crystal, system, functional, remark, result
"F-terminated Si(100)-(2×1), one F per dimer atom", "etch step (*Ge)2SiF2 + HF(g) → (*Ge)SiF3 + *GeH (HF breaking the Si-Ge back bond; once the site has reacted with 1 F2; Ge in place of two of the site's Si neighbours), periodic surface cell, 1.18 nm² in area", transition-state theory on RPBE//r2SCAN+rVV10, r2SCAN+rVV10 missed its lab check on barriers, "log10 of the rate of crossing the barrier in s⁻¹ (from the gas at 1 Torr, per free site, 25 °C) -19.3; log10 of the rate of crossing the barrier in s⁻¹ (from the gas at 1 Torr, per free site, 250 °C) -9.9; log10 of the rate of crossing the barrier in s⁻¹ (from the gas at 1 Torr, per free site, 600 °C) -4.8"
amorphous SiO2 with 4.1 OH per nm², "etch step (*O)SiF3 + HCl(g) → *OH + SiClF3(g) (HCl breaking the last Si-O back bond; once the site has reacted with 2 HF), at a site where one Si atom starts bonded to F at 1.56, F at 1.57, F at 1.57, O at 1.60 Å, 1.45 nm² cell", transition-state theory on ωB97M-V//r2SCAN+rVV10 with a CCSD(T) cluster correction, "r2SCAN+rVV10 missed its lab check on barriers; one patch of a glass that a learned potential made; one site of one small amorphous model; the surface is metastable, as it has a lower form", "log10 of the rate of crossing the barrier in s⁻¹ (from the gas at 1 Torr, per free site, 25 °C) -18.8; log10 of the rate of crossing the barrier in s⁻¹ (from the gas at 1 Torr, per free site, 250 °C) -9.9; log10 of the rate of crossing the barrier in s⁻¹ (from the gas at 1 Torr, per free site, 600 °C) -5.0; log10 of the rate constant of crossing the barrier in s⁻¹ (from the adsorbed state, 25 °C) -14.4; log10 of the rate constant of crossing the barrier in s⁻¹ (from the adsorbed state, 250 °C) -3.2; log10 of the rate constant of crossing the barrier in s⁻¹ (from the adsorbed state, 600 °C) 2.6"
clean Si(001)-(2×1) with one As atom in the nearest equivalent top-layer site not bonded to the reaction site, "reaction SiH2Cl2(g) → SiHCl2* + H* (dissociative adsorption) at the two atoms of one dimer (bare Si and bare Si), slab model with a 2.36 nm² lateral cell", transition-state theory on r2SCAN+rVV10, this method missed its lab check on barriers, "log10 of the rate of crossing the barrier in s⁻¹ (from the gas at 1 Torr, per free site, 400 °C) 2.3; log10 of the rate of crossing the barrier in s⁻¹ (from the gas at 1 Torr, per free site, 600 °C) 2.2; log10 of the rate of crossing the barrier in s⁻¹ (from the gas at 1 Torr, per free site, 800 °C) 2.1; log10 of the rate of crossing the barrier in s⁻¹ (from the gas at 1 Torr, per free site, 1000 °C) 2.0; log10 of the rate constant of crossing the barrier in s⁻¹ (from the adsorbed state, 400 °C) 10.8; log10 of the rate constant of crossing the barrier in s⁻¹ (from the adsorbed state, 600 °C) 11.1"
"H/Si(110) surface, H-covered everywhere but the reaction site", "reaction SiH3CH3(g) → SiH2CH3* + H* (dissociative adsorption) at two bonded surface atoms (bare Ge and bare Ge), slab model with a 1.25 nm² lateral cell", transition-state theory on HSE06-D3(BJ)//r2SCAN+rVV10 with a CCSD(T) cluster correction, r2SCAN+rVV10 missed its lab check on barriers, "log10 of the rate of crossing the barrier in s⁻¹ (from the gas at 1 Torr, per free site, 400 °C) -1.4; log10 of the rate of crossing the barrier in s⁻¹ (from the gas at 1 Torr, per free site, 600 °C) -0.6; log10 of the rate of crossing the barrier in s⁻¹ (from the gas at 1 Torr, per free site, 800 °C) -0.1; log10 of the rate of crossing the barrier in s⁻¹ (from the gas at 1 Torr, per free site, 1000 °C) 0.3; log10 of the rate constant of crossing the barrier in s⁻¹ (from the adsorbed state, 400 °C) 6.1; log10 of the rate constant of crossing the barrier in s⁻¹ (from the adsorbed state, 600 °C) 7.5"
amorphous Si3N4 with 4.3 F and 4.3 NH per nm², "etch step (*N)3SiF + H2O(g) → (*N)2SiF(OH) + *NH (H2O breaking the Si-N back bond), at the Si that starts bonded to F at 1.58, N at 1.73, N at 1.77 and N at 1.80 Å, whose 1.80 Å bond breaks, 1.16 nm² cell", transition-state theory on rev-vdW-DF2//r2SCAN+rVV10, "r2SCAN+rVV10 missed its lab check on barriers; a higher saddle may lie on the way; its edge-sharing tetrahedra may be unusually reactive; one patch of a glass that a learned potential made; one site of one small amorphous model; the surface is metastable, as it has a lower form", "log10 of the rate of crossing the barrier in s⁻¹ (from the gas at 1 Torr, per free site, 25 °C) -3.2; log10 of the rate of crossing the barrier in s⁻¹ (from the gas at 1 Torr, per free site, 250 °C) -1.3; log10 of the rate of crossing the barrier in s⁻¹ (from the gas at 1 Torr, per free site, 600 °C) -0.2; log10 of the rate constant of crossing the barrier in s⁻¹ (from the adsorbed state, 25 °C) -1.4; log10 of the rate constant of crossing the barrier in s⁻¹ (from the adsorbed state, 250 °C) 4.1; log10 of the rate constant of crossing the barrier in s⁻¹ (from the adsorbed state, 600 °C) 7.0"
otherwise adsorbate-free GaN(11-20) surface, "reaction H2(g) + CH3* → H* + CH4(g) (exchange with a surface group; the molecule's H atom bonds to the surface group's C atom, and the rest of the molecule stays on the surface) at a surface Ga atom, neighbouring N capped by H, 1.14 nm² simulation cell", transition-state theory on r2SCAN+rVV10, not checked against measurements, "log10 of the rate of crossing the barrier in s⁻¹ (from the gas at 1 Torr, per free site, 700 °C) -2.3; log10 of the rate of crossing the barrier in s⁻¹ (from the gas at 1 Torr, per free site, 900 °C) -1.4; log10 of the rate of crossing the barrier in s⁻¹ (from the gas at 1 Torr, per free site, 1100 °C) -0.7"
"Ge(100)-(2×1), with one H on each dimer atom", "etch step (*Ge)2(*GeH)GeH + CF2(g) → (*Ge)(*GeH)GeH-CF2-*Ge (CF2 inserting into the Ge-Ge back bond), 1.28 nm² cell", transition-state theory on HSE06-D3(BJ)//r2SCAN+rVV10, r2SCAN+rVV10 missed its lab check on barriers, "log10 of the rate of crossing the barrier in s⁻¹ (from the gas at 1 Torr, per free site, 25 °C) -7.3; log10 of the rate of crossing the barrier in s⁻¹ (from the gas at 1 Torr, per free site, 250 °C) -3.8; log10 of the rate of crossing the barrier in s⁻¹ (from the gas at 1 Torr, per free site, 600 °C) -1.7; log10 of the rate constant of crossing the barrier in s⁻¹ (from the adsorbed state, 25 °C) 0.8; log10 of the rate constant of crossing the barrier in s⁻¹ (from the adsorbed state, 250 °C) 5.2"
4H-SiC (11-20) surface with the remaining sites H-covered, "reaction SiCl4(g) → SiCl3* + Cl* (dissociative adsorption; SiCl3 goes to the C atom and Cl to the Si atom) at two bonded surface atoms (bare Si and bare C), slab model with a 1.07 nm² lateral cell", transition-state theory on HSE06-D3(BJ)//r2SCAN+rVV10, r2SCAN+rVV10 missed its lab check on barriers, "log10 of the rate of crossing the barrier in s⁻¹ (from the gas at 1 Torr, per free site, 1100 °C) 1.9; log10 of the rate of crossing the barrier in s⁻¹ (from the gas at 1 Torr, per free site, 1350 °C) 1.9; log10 of the rate of crossing the barrier in s⁻¹ (from the gas at 1 Torr, per free site, 1600 °C) 2.0; log10 of the rate constant of crossing the barrier in s⁻¹ (from the adsorbed state, 1100 °C) 10.1; log10 of the rate constant of crossing the barrier in s⁻¹ (from the adsorbed state, 1350 °C) 10.3; log10 of the rate constant of crossing the barrier in s⁻¹ (from the adsorbed state, 1600 °C) 10.5"
otherwise clean GaAs(001)-β2(2×4), "reaction H2(g) + CH3* → H* + CH4(g) (exchange with a surface group; the molecule's H atom bonds to the surface group's C atom, and the rest of the molecule stays on the surface) at a surface Ga atom at the trench's edge, a neighbouring As bears H, 2.55 nm² cell", transition-state theory on rev-vdW-DF2//r2SCAN+rVV10, not checked against measurements, "log10 of the rate of crossing the barrier in s⁻¹ (from the gas at 1 Torr, per free site, 400 °C) -12.4; log10 of the rate of crossing the barrier in s⁻¹ (from the gas at 1 Torr, per free site, 550 °C) -9.4; log10 of the rate of crossing the barrier in s⁻¹ (from the gas at 1 Torr, per free site, 700 °C) -7.3"
H-covered InP(001)-2×2, "reaction SiH4(g) + H* → SiH3* + H2(g) (exchange with a surface group; the molecule's H atom bonds to the surface group's H atom, and the rest of the molecule stays on the surface) at a surface P atom, one H on each dimer, 1.39 nm² cell", transition-state theory on r2SCAN+rVV10, not checked against measurements, "log10 of the rate of crossing the barrier in s⁻¹ (from the gas at 1 Torr, per free site, 400 °C) -6.4; log10 of the rate of crossing the barrier in s⁻¹ (from the gas at 1 Torr, per free site, 550 °C) -4.6; log10 of the rate of crossing the barrier in s⁻¹ (from the gas at 1 Torr, per free site, 700 °C) -3.4; log10 of the rate constant of crossing the barrier in s⁻¹ (from the adsorbed state, 400 °C) 0.6; log10 of the rate constant of crossing the barrier in s⁻¹ (from the adsorbed state, 550 °C) 2.5; log10 of the rate constant of crossing the barrier in s⁻¹ (from the adsorbed state, 700 °C) 3.9"